Simulation summary

Crystal	System	Functional	Remark	Core-level B 1s binding energy (from the vacuum level of the adsorbate-free surface, calibrated to one measured line) [eV]
amino-functionalized (001) facet of monoclinic-phase HfO$_{2}$, carrying 3.8 NH$_{2}$ bridges and 3.8 OH bridges per nm²	B atom (bonded to 3 Cl, and to O of the surface) of intact adsorbed BCl3, surface coverage 0.95 nm⁻²	r2SCAN ΔSCF on r2SCAN+rVV10 geometries	its lab check passed, but had no case like this; the surface is metastable, as it has a lower form	197.29